Computed values

According to r²SCAN, KYIn2I6 (space group R3, rhombohedral) (remark: doubtful: two programs disagree under PBEsol) has a me* of 1.64 m_0.

According to r2SCAN+SOC, IrPt3Rh4 (space group R-3m, rhombohedral) has a density of states within about 0.2 eV of the Fermi energy of 1.432 states/eV per atom.

As measured, Ga0.8Al0.2Sb (alloy, F-43m) has a band gap of 0.94 eV (300 K, cast ingot, p-type 8.6e17 to 2.8e18 cm-3, optical). At the HSE level, ordered Ga0.8Al0.2Sb (space group I-4, tetragonal) shows a calculated energy gap of 1.1 eV.

According to r²SCAN, ordered Mg0.75Cd0.25Te (space group P-43m, cubic) has a lattice parameter along the a axis of 6.488 Å, a ρ of 4.231 g/cm³ and an average nearest-neighbour interatomic distance of 2.804 Å.